DFT results

[bond-order (force field)] ZnTe [F-43m], +1.5% uniaxial strain along [111], other dimensions held: energy relative to the unstrained cell = 1.727 meV/atom, uniaxial stress, positive in tension = 1.315 GPa
[PBEsol] MgCd₄O₅ [I4̄], -2.25% uniaxial strain along [001], other dimensions held: energy relative to the unstrained cell = 2.955 meV/atom, uniaxial stress, positive in tension = -2.791 GPa
[rev-vdW-DF2] beta-gallium(II) sulfide, +0.75% uniaxial strain along [0001]: energy relative to the unstrained cell = 0.047 meV/atom, uniaxial stress, positive in tension = 0.226 GPa
[GFN1-xTB (tight binding)] wurtzite gallium phosphide [P6₃mc], +1.5% biaxial strain in the (11-20) plane: energy relative to the unstrained cell = 4.441 meV/atom, mean in-plane stress, positive in tension = 2.074 GPa
[MS0] Al₃B₂As₅ [R3m], +2.4% biaxial strain in the (10-10) plane: energy relative to the unstrained cell = 13.98 meV/atom, mean in-plane stress, positive in tension = 4.700 GPa
[r2SCAN] Zr₂N₂Se [P6₃/mmc], -1% biaxial strain in the (0001) plane: energy relative to the unstrained cell = 3.225 meV/atom, mean in-plane stress, positive in tension = -3.455 GPa
[CHGNet 0.3.0 (machine-learned potential)] SrZnCdF₆ [P312], -1% biaxial strain in the (0001) plane: energy relative to the unstrained cell = 0.738 meV/atom, mean in-plane stress, positive in tension = -0.771 GPa
[PET-OMAD-S (machine-learned potential)] IrAgCu₃ [Cm], +3.6% biaxial strain in the (001) plane: energy relative to the unstrained cell = 33.09 meV/atom, mean in-plane stress, positive in tension = 10.09 GPa
[rigid-ion Morse (force field)] ilmenite-type ZnGeO3 [R-3], +2.4% biaxial strain in the (0001) plane, other dimensions held: energy relative to the unstrained cell = 17.70 meV/atom, mean in-plane stress, positive in tension = 11.48 GPa
[PET-OMat-S (machine-learned potential)] TaCoRh [C2/m], -0.5% biaxial strain in the (001) plane: energy relative to the unstrained cell = 0.943 meV/atom, mean in-plane stress, positive in tension = -2.114 GPa
[r2SCAN] LaInO3 [P63/mmc], -2.4% biaxial strain in the (0001) plane: energy relative to the unstrained cell = 12.35 meV/atom, mean in-plane stress, positive in tension = -5.247 GPa
[PET-OMat-S (machine-learned potential)] CdO [Fm-3m], -2.4% uniaxial strain along [001], other dimensions held: energy relative to the unstrained cell = 4.732 meV/atom, uniaxial stress, positive in tension = -4.821 GPa
[Tersoff (force field)] SiGe [P-4m2], +3% uniaxial strain along [100]: energy relative to the unstrained cell = 8.493 meV/atom, uniaxial stress, positive in tension = 4.276 GPa
[PBEsol] PtMn [P4/mmm], +0.8% uniaxial strain along [001]: energy relative to the unstrained cell = 0.461 meV/atom, uniaxial stress, positive in tension = 1.415 GPa
[PBEsol] ZrAuGa [F4̄3m], +1.5% uniaxial strain along [001]: energy relative to the unstrained cell = 1.339 meV/atom, uniaxial stress, positive in tension = 1.475 GPa
[PBE0] Ge₂Sn₂S₃Se [R3m], +1.12% shear strain between [1-100] and [0001] (remark: doubtful: it relaxed to a cell whose proportions differ from the given one's by over 8%): energy relative to the unstrained cell = 0.182 meV/atom, shear stress = 0.226 GPa
[PBEsol] antiperovskite Ca₃SnO, +0.75% biaxial strain in the (110) plane: energy relative to the unstrained cell = 0.887 meV/atom, mean in-plane stress, positive in tension = 1.019 GPa
[SevenNet-l3i5 (machine-learned potential)] chalcopyrite cadmium silicon phosphide, -1% biaxial strain in the (100) plane: energy relative to the unstrained cell = 1.142 meV/atom, mean in-plane stress, positive in tension = -0.852 GPa
[Tersoff (force field)] 27R-silicon carbide, -1% uniaxial strain along [0001]: energy relative to the unstrained cell = 1.735 meV/atom, uniaxial stress, positive in tension = -5.388 GPa
[PET-OMAD-S (machine-learned potential)] Y₂SSe₂ [Immm], +3% biaxial strain in the (100) plane: energy relative to the unstrained cell = 16.94 meV/atom, mean in-plane stress, positive in tension = 3.083 GPa
[PBEsol] In₃AlP₃Sb [Pmm2], +1% biaxial strain in the (100) plane: energy relative to the unstrained cell = 1.986 meV/atom, mean in-plane stress, positive in tension = 1.210 GPa
[PBEsol] CsBrF₂ [Pnnm], +0.5% biaxial strain in the (010) plane: energy relative to the unstrained cell = 0.065 meV/atom, mean in-plane stress, positive in tension = 0.077 GPa
[PET-OMat-S (machine-learned potential)] Ta₄Cr₃ [P6/mmm], +3.6% uniaxial strain along [0001]: energy relative to the unstrained cell = 16.52 meV/atom, uniaxial stress, positive in tension = 8.634 GPa
[LDA] Cd₄S₃Te [Cm], -1.5% uniaxial strain along [100]: energy relative to the unstrained cell = 0.867 meV/atom, uniaxial stress, positive in tension = -0.687 GPa